{"compound": "Pt2Sb", "space_group": "I4/mmm, No. 139", "method": "DFT (r2SCAN)", "magnetic moment per atom [μB/atom]": 0.0}
{"compound": "BaGdTh2As4", "space_group": "Imma, No. 74", "method": "r2SCAN+rVV10", "magnetic moment per atom [μB/atom]": 0.0}
{"compound": "VSi2O2N2", "space_group": "P-3m1, No. 164", "method": "r2SCAN+rVV10", "magnetic moment per atom [μB/atom]": 0.0}
{"compound": "KCoF3", "space_group": "P4/mmm", "method": "DFT (PBE)", "magnetic moment per atom [μB/atom]": 0.0}